Task: estimate the binary-encounter-Bethe (BEB) theory on G0W0 levels//ωB97X-D3(BJ) result for gaseous BEt (name: ethylboron) (remark: not checked against measurements).
Answer: electron energy E_max at peak ionization cross section 68 eV

Task: estimate the RPBE//rev-vdW-DF2 result for the reaction Mo((CH3)3CN)2(N(CH3)2)2* → Mo((CH3)3CN)2(N(CH3)2)* + N(CH3)2* on Si-terminated tetragonal MoSi2(112) precovered with 4.8 Cl per nm² (1.65 nm² cell) (remark: the surface itself rearranges; the layer rearranges into a higher form than its reference, and a lower one may exist; the clean surface was searched harder than the layer; it binds differently on the clean surface).
Answer: difference in gas-referenced transition-state energy between the covered and clean surfaces (covered − clean) 4.04 eV